Calculated properties

- (010) Ba₂HgPSb surface (P2₁/m), 11.7 Å film: LDA VBM depth below vacuum 3.91 eV